First-principles data

Calculations on a neutral C vacancy (next to 3 Ti and 3 V) in VTi2WC4 in R-3m (32-site supercell, all Δμ = 0 relative to the elemental phases) with PET-MAD-S 1.6 (machine-learned potential) yield a defect formation enthalpy ΔHf of 0.52 eV. With PET-OMAD-S (machine-learned potential), we obtain for a neutral H interstitial in Pb4Cd3SeTe6 in P-1 (28-atom cell, from the pure elements) a defect formation enthalpy ΔHf of 0.77 eV. With r2SCAN+SOC, we obtain for a neutral Te vacancy (next to 4 Zn) in Zn4Hg3CdTe8 in Pmm2 (32-site supercell, all Δμ = 0 relative to the elemental phases) (remark: doubtful: it includes the strain energy of another functional's geometry) a defect formation enthalpy ΔHf of 3.46 eV. With HSE06 hybrid DFT, we obtain for a neutral Pd self-interstitial in Au6Pd in P4/mmm (supercell size: 28 atoms, chemical potential limit: Au-rich) (remark: doubtful: it includes the strain energy of another functional's geometry) a defect formation enthalpy ΔHf of -0.83 eV.